DFT results

When an O atom (bonded to 1 In, 1 Ga and 1 Zn; 2.35 Å from the defect) at an O vacancy holding one H (charge -1; as H on metal; the missing O was bonded to 2 Ga and 1 Zn; nearest metals Ga at 1.6 Å, Zn at 1.7 Å, Ga at 1.9 Å, Ga at 2.9 Å and Zn at 3.4 Å) in a-InGaZnO (In:Ga:Zn = 1:3:2) is calculated with r2SCAN (remark: not checked against measurements; a learned potential made the glass; it may ionize in a larger cell; metals trap two of the electrons, and in HSE06 such forms are almost never as stable as charge +1; without the cell's charged background, about 0.2 eV higher per unit of positive charge; with the core hole its sign may differ), the initial-state O 1s binding-energy shift (relative to its element's mean in the defect-free film) is -0.55 eV and the initial-state O 1s binding-energy shift (relative to the same atom without the defect) is -0.09 eV.

We ran r2SCAN on an O atom (bonded to 1 Ga and 2 Zn; 2.64 Å from the defect) at an O vacancy holding two H (charge +2; as one H on metal and a hydroxyl; the missing O was bonded to 1 Ga and 3 Zn; nearest metals Ga at 1.7 Å, Zn at 2.3 Å, Zn at 2.8 Å, Zn at 3.0 Å and Zn at 3.4 Å) in amorphous Ga-Zn oxide (Ga:Zn = 1:2) (remark: not checked against measurements; a learned potential made the glass; without the cell's charged background, about 0.2 eV higher per unit of positive charge; with the core hole its sign may differ) and found that its initial-state O 1s binding-energy shift (relative to its element's mean in the defect-free film) is -0.10 eV and its initial-state O 1s binding-energy shift (relative to the same atom without the defect) is 0.01 eV.

When an O atom (bonded to 1 In and 3 Zn; 3.95 Å from the defect) at interstitial H (charge +1; as a hydroxyl; nearest metals Zn at 2.4 Å, In at 2.8 Å, In at 2.8 Å, In at 2.9 Å and In at 3.2 Å) in In-Zn-O in the amorphous phase (In:Zn at. ratio 2:1) is calculated with r2SCAN (remark: not checked against measurements; a learned potential made the glass; without the cell's charged background, about 0.2 eV higher per unit of positive charge; with the core hole its sign may differ), the initial-state O 1s binding-energy shift (relative to its element's mean in the defect-free film) is 0.08 eV and the initial-state O 1s binding-energy shift (relative to the same atom without the defect) is 0.07 eV.

We ran r2SCAN on an O atom (bonded to 1 Ga and 2 Zn; to 1 Ga and 3 Zn without the defect; 2.89 Å from the defect) at an O vacancy holding one H (charge -1; as H on metal; the missing O was bonded to 1 Ga and 3 Zn; nearest metals Zn at 1.9 Å, Zn at 2.0 Å, Ga at 2.1 Å, Zn at 2.7 Å and Ga at 2.8 Å) in a-InGaZnO (In:Ga:Zn = 1:3:6) (remark: not checked against measurements; a learned potential made the glass; metals trap two of the electrons, and in HSE06 such forms are almost never as stable as charge +1; without the cell's charged background, about 0.2 eV higher per unit of positive charge; with the core hole its sign may differ) and found that its initial-state O 1s binding-energy shift (relative to its element's mean in the defect-free film) is -0.60 eV and its initial-state O 1s binding-energy shift (relative to the same atom without the defect) is -0.17 eV.

We ran r2SCAN on an O atom (bonded to 2 Ga and 1 Zn; 2.55 Å from the defect) at interstitial H (charge +1; as a hydroxyl; nearest metals Ga at 2.3 Å, Ga at 2.3 Å, Zn at 2.4 Å, Ga at 2.7 Å and Zn at 3.0 Å) in amorphous Ga-Zn oxide (Ga:Zn = 1:1) (remark: not checked against measurements; a learned potential made the glass; includes a lasting rearrangement of the glass; without the cell's charged background, about 0.2 eV higher per unit of positive charge; with the core hole its sign may differ) and found that its initial-state O 1s binding-energy shift (relative to its element's mean in the defect-free film) is -0.07 eV and its initial-state O 1s binding-energy shift (relative to the same atom without the defect) is 0.37 eV.

When an O atom (bonded to 2 Ga and 1 Zn; 3.06 Å from the defect) at an O vacancy with one H 3.5 Å away (charge -1; as H on metal; the missing O was bonded to 2 Ga and 1 Zn; the metals nearest to the vacant site are Ga at 1.3 Å, Ga at 1.8 Å, Zn at 2.1 Å, Ga at 3.2 Å and Ga at 3.5 Å) in amorphous Ga-Zn oxide (Ga:Zn = 2:1) is calculated with r2SCAN (remark: not checked against measurements; a learned potential made the glass; metals trap two of the electrons; without the cell's charged background, about 0.2 eV higher per unit of positive charge; with the core hole its sign may differ), the initial-state O 1s binding-energy shift (relative to its element's mean in the defect-free film) is 0.17 eV and the initial-state O 1s binding-energy shift (relative to the same atom without the defect) is -0.34 eV.

When an O atom (bonded to 1 In and 3 Zn; 3.66 Å from the defect) at interstitial H (charge -1; as a hydroxyl; nearest metals Zn at 2.4 Å, Zn at 2.9 Å, In at 2.9 Å, Zn at 2.9 Å and In at 3.0 Å) in In-Zn-O in the amorphous phase (In:Zn at. ratio 1:3) is calculated with r2SCAN (remark: not checked against measurements; a learned potential made the glass; it may ionize in a larger cell; metals trap two of the electrons, and in HSE06 such forms are almost never as stable as charge +1; includes a lasting rearrangement of the glass; without the cell's charged background, about 0.2 eV higher per unit of positive charge; with the core hole its sign may differ), the initial-state O 1s binding-energy shift (relative to its element's mean in the defect-free film) is 0.20 eV and the initial-state O 1s binding-energy shift (relative to the same atom without the defect) is -0.26 eV.

When an O atom (bonded to 4 In; 3.86 Å from the defect) at an O vacancy (charge 0; the missing O was bonded to 4 In; nearest metals In at 1.7 Å, In at 2.2 Å, In at 2.3 Å, In at 2.6 Å and In at 3.8 Å) in amorphous In2O3 is calculated with r2SCAN (remark: not checked against measurements; a learned potential made the glass; it may ionize in a larger cell; includes a lasting rearrangement of the glass; with the core hole its sign may differ), the initial-state O 1s binding-energy shift (relative to its element's mean in the defect-free film) is 0.25 eV and the initial-state O 1s binding-energy shift (relative to the same atom without the defect) is -0.05 eV.

When an O atom (bonded to 1 In, 2 Ga and 1 Zn; 2.57 Å from the defect) at an O vacancy holding one H (charge -1; as H on metal; the missing O was bonded to 2 Ga; nearest metals Ga at 1.9 Å, Ga at 2.3 Å, Zn at 2.6 Å, Ga at 2.9 Å and Zn at 3.0 Å) in amorphous In-Ga-Zn oxide (In:Ga:Zn = 1:4:1) is calculated with r2SCAN (remark: not checked against measurements; a learned potential made the glass; metals trap two of the electrons, and in HSE06 such forms are almost never as stable as charge +1; without the cell's charged background, about 0.2 eV higher per unit of positive charge; with the core hole its sign may differ), the initial-state O 1s binding-energy shift (relative to its element's mean in the defect-free film) is 0.12 eV and the initial-state O 1s binding-energy shift (relative to the same atom without the defect) is 0.09 eV.

We ran r2SCAN on an O atom (bonded to 2 In and 1 Ga; 3.39 Å from the defect) at interstitial H (charge -1; as H on metal; nearest metals In at 1.8 Å, In at 2.0 Å, Ga at 3.1 Å, Ga at 3.5 Å and Ga at 3.7 Å) in In-Ga-O in the amorphous phase (In:Ga at. ratio 1:1) (remark: not checked against measurements; a learned potential made the glass; usually not the lowest form at this charge; without the cell's charged background, about 0.2 eV higher per unit of positive charge; with the core hole its sign may differ) and found that its initial-state O 1s binding-energy shift (relative to its element's mean in the defect-free film) is -0.37 eV and its initial-state O 1s binding-energy shift (relative to the same atom without the defect) is -0.10 eV.

We ran r2SCAN on an O atom (bonded to 1 In and 2 Ga; 3.09 Å from the defect) at an O vacancy holding one H (charge +1; as H on metal; the missing O was bonded to 2 In, 1 Ga and 1 Zn; nearest metals Ga at 1.8 Å, Zn at 2.1 Å, In at 2.2 Å, In at 2.5 Å and In at 3.4 Å) in a-InGaZnO (In:Ga:Zn = 3:2:1) (remark: not checked against measurements; a learned potential made the glass; without the cell's charged background, about 0.2 eV higher per unit of positive charge; with the core hole its sign may differ) and found that its initial-state O 1s binding-energy shift (relative to its element's mean in the defect-free film) is -0.22 eV and its initial-state O 1s binding-energy shift (relative to the same atom without the defect) is -0.04 eV.

We ran r2SCAN on an O atom (bonded to 4 In; 3.61 Å from the defect) at interstitial H (charge +1; as a hydroxyl; nearest metals In at 2.6 Å, In at 2.7 Å, In at 2.8 Å, In at 2.9 Å and In at 3.1 Å) in In-Zn-O in the amorphous phase (In:Zn at. ratio 5:1) (remark: not checked against measurements; a learned potential made the glass; without the cell's charged background, about 0.2 eV higher per unit of positive charge; with the core hole its sign may differ) and found that its initial-state O 1s binding-energy shift (relative to its element's mean in the defect-free film) is 0.20 eV and its initial-state O 1s binding-energy shift (relative to the same atom without the defect) is 0.07 eV.

When an O atom (bonded to 3 In and 1 Ga; 3.01 Å from the defect) at an O vacancy (charge 0; the missing O was bonded to 2 In and 2 Ga; nearest metals Ga at 1.7 Å, In at 1.9 Å, Ga at 2.6 Å, In at 2.7 Å and Ga at 3.6 Å) in a-InGaZnO (In:Ga:Zn = 2:3:1) is calculated with r2SCAN (remark: not checked against measurements; a learned potential made the glass; with the core hole its sign may differ), the initial-state O 1s binding-energy shift (relative to its element's mean in the defect-free film) is 0.66 eV and the initial-state O 1s binding-energy shift (relative to the same atom without the defect) is 0.17 eV.

We ran r2SCAN on an O atom (bonded to 2 In, 1 Ga and 1 Zn; to 2 In and 1 Zn without the defect; 2.61 Å from the defect) at interstitial H (charge -1; as H on metal; nearest metals Zn at 1.7 Å, In at 1.8 Å, Ga at 2.8 Å, In at 3.3 Å and In at 3.4 Å) in a-InGaZnO (In:Ga:Zn = 4:1:1) (remark: not checked against measurements; a learned potential made the glass; usually not the lowest form at this charge; without the cell's charged background, about 0.2 eV higher per unit of positive charge; with the core hole its sign may differ) and found that its initial-state O 1s binding-energy shift (relative to its element's mean in the defect-free film) is -0.01 eV and its initial-state O 1s binding-energy shift (relative to the same atom without the defect) is 0.16 eV.

We ran r2SCAN on an O atom (neighbours Ga at 1.83 Å (which has 4 O), Zn at 1.97 Å (5 O), In at 2.05 Å (5 O); 3.6 Å from the defect) at an O vacancy (charge 0; the missing O was bonded to 2 Ga and 2 Zn; nearest metals Ga at 1.3 Å, Zn at 1.8 Å, Zn at 2.0 Å, Ga at 2.4 Å and Ga at 3.2 Å) in amorphous In-Ga-Zn oxide (In:Ga:Zn = 1:2:1) (remark: not checked against measurements; a learned potential made the glass; includes a lasting rearrangement of the glass; with the core hole its sign may differ) and found that its initial-state O 1s binding-energy shift (relative to its element's mean in the defect-free film) is 0.21 eV and its initial-state O 1s binding-energy shift (relative to the same atom without the defect) is 0.23 eV.

When an O atom (bonded to 3 In and 1 Ga; 3.95 Å from the defect) at interstitial H (charge +1; as a hydroxyl; nearest metals In at 2.5 Å, In at 2.6 Å, Zn at 2.6 Å, In at 2.7 Å and Zn at 2.7 Å) in a-InGaZnO (In:Ga:Zn = 5:1:3) is calculated with r2SCAN (remark: not checked against measurements; a learned potential made the glass; without the cell's charged background, about 0.2 eV higher per unit of positive charge; with the core hole its sign may differ), the initial-state O 1s binding-energy shift (relative to its element's mean in the defect-free film) is 0.43 eV and the initial-state O 1s binding-energy shift (relative to the same atom without the defect) is 0.08 eV.

When an O atom (neighbours Zn at 1.91 Å (which has 4 O), Zn at 1.93 Å (4 O), Zn at 1.96 Å (4 O); 3.11 Å from the defect) at an O vacancy (charge +2; the missing O was bonded to 2 In and 2 Zn; nearest metals Zn at 1.8 Å, In at 2.6 Å, Zn at 2.6 Å, In at 2.7 Å and In at 3.4 Å) in a-InGaZnO (In:Ga:Zn = 2:1:3) is calculated with r2SCAN (remark: not checked against measurements; a learned potential made the glass; includes a lasting rearrangement of the glass; without the cell's charged background, about 0.2 eV higher per unit of positive charge; with the core hole its sign may differ), the initial-state O 1s binding-energy shift (relative to its element's mean in the defect-free film) is -0.58 eV and the initial-state O 1s binding-energy shift (relative to the same atom without the defect) is -0.63 eV.

When an O atom (bonded to 2 In and 1 Ga; 3.79 Å from the defect) at interstitial H (charge -1; as a hydroxyl; nearest metals Zn at 2.4 Å, Zn at 2.4 Å, Ga at 2.8 Å, In at 2.9 Å and Ga at 3.0 Å) in a-InGaZnO (In:Ga:Zn = 2:1:1) is calculated with r2SCAN (remark: not checked against measurements; a learned potential made the glass; it may ionize in a larger cell; metals trap two of the electrons, and in HSE06 such forms are almost never as stable as charge +1; without the cell's charged background, about 0.2 eV higher per unit of positive charge; with the core hole its sign may differ), the initial-state O 1s binding-energy shift (relative to its element's mean in the defect-free film) is -0.43 eV and the initial-state O 1s binding-energy shift (relative to the same atom without the defect) is -0.14 eV.

We ran r2SCAN on an O atom (bonded to 2 Ga; 3.11 Å from the defect) at an O vacancy (charge +2; the missing O was bonded to 2 Ga; nearest metals Ga at 2.7 Å, Ga at 2.7 Å, Ga at 2.9 Å, Ga at 2.9 Å and Ga at 3.4 Å) in amorphous In-Ga oxide (In:Ga = 1:5) (remark: not checked against measurements; a learned potential made the glass; includes a lasting rearrangement of the glass; without the cell's charged background, about 0.2 eV higher per unit of positive charge; with the core hole its sign may differ) and found that its initial-state O 1s binding-energy shift (relative to its element's mean in the defect-free film) is -0.36 eV and its initial-state O 1s binding-energy shift (relative to the same atom without the defect) is 0.00 eV.

We ran r2SCAN on an O atom (bonded to 2 In and 2 Zn; 3.38 Å from the defect) at interstitial H (charge +1; as a hydroxyl; nearest metals Ga at 2.5 Å, In at 2.7 Å, Zn at 2.7 Å, Zn at 2.7 Å and Zn at 2.9 Å) in a-InGaZnO (In:Ga:Zn = 1:1:2) (remark: not checked against measurements; a learned potential made the glass; without the cell's charged background, about 0.2 eV higher per unit of positive charge; with the core hole its sign may differ) and found that its initial-state O 1s binding-energy shift (relative to its element's mean in the defect-free film) is 0.09 eV and its initial-state O 1s binding-energy shift (relative to the same atom without the defect) is 0.05 eV.

When an O atom (bonded to 2 In and 2 Zn; 2.73 Å from the defect) at an O vacancy (charge 0; the missing O was bonded to 1 In and 3 Zn; nearest metals Zn at 1.5 Å, Zn at 1.7 Å, Zn at 1.8 Å, In at 2.8 Å and In at 2.9 Å) in In-Zn-O in the amorphous phase (In:Zn at. ratio 1:2) is calculated with r2SCAN (remark: not checked against measurements; a learned potential made the glass; with the core hole its sign may differ), the initial-state O 1s binding-energy shift (relative to its element's mean in the defect-free film) is 0.35 eV and the initial-state O 1s binding-energy shift (relative to the same atom without the defect) is 0.07 eV.

When an O atom (bonded to 3 In and 1 Zn; 3.27 Å from the defect) at interstitial H (charge -1; as a hydroxyl; nearest metals In at 2.6 Å, Zn at 2.8 Å, In at 2.8 Å, In at 2.9 Å and In at 3.0 Å) in a-InGaZnO (In:Ga:Zn = 3:1:1) is calculated with r2SCAN (remark: not checked against measurements; a learned potential made the glass; it may ionize in a larger cell; metals trap two of the electrons, and in HSE06 such forms are almost never as stable as charge +1; includes a lasting rearrangement of the glass; without the cell's charged background, about 0.2 eV higher per unit of positive charge; with the core hole its sign may differ), the initial-state O 1s binding-energy shift (relative to its element's mean in the defect-free film) is 0.28 eV and the initial-state O 1s binding-energy shift (relative to the same atom without the defect) is -0.13 eV.

We ran r2SCAN on an O atom (bonded to 4 Zn; 3.61 Å from the defect) at interstitial H (charge -1; as a hydroxyl; nearest metals Zn at 2.3 Å, Zn at 2.5 Å, Zn at 2.5 Å, Zn at 2.6 Å and Ga at 2.9 Å) in a-InGaZnO (In:Ga:Zn = 1:1:4) (remark: not checked against measurements; a learned potential made the glass; it may ionize in a larger cell; metals trap two of the electrons, and in HSE06 such forms are almost never as stable as charge +1; includes a lasting rearrangement of the glass; without the cell's charged background, about 0.2 eV higher per unit of positive charge; with the core hole its sign may differ) and found that its initial-state O 1s binding-energy shift (relative to its element's mean in the defect-free film) is -0.39 eV and its initial-state O 1s binding-energy shift (relative to the same atom without the defect) is -0.05 eV.

We ran r2SCAN on an O atom (bonded to 1 In and 3 Zn; 3.12 Å from the defect) at interstitial H (charge -1; as a hydroxyl; nearest metals Zn at 2.2 Å, Zn at 2.4 Å, In at 2.5 Å, Zn at 2.7 Å and In at 2.7 Å) in a-InGaZnO (In:Ga:Zn = 5:1:6) (remark: not checked against measurements; a learned potential made the glass; it may ionize in a larger cell; metals trap two of the electrons, and in HSE06 such forms are almost never as stable as charge +1; without the cell's charged background, about 0.2 eV higher per unit of positive charge; with the core hole its sign may differ) and found that its initial-state O 1s binding-energy shift (relative to its element's mean in the defect-free film) is -0.07 eV and its initial-state O 1s binding-energy shift (relative to the same atom without the defect) is -0.19 eV.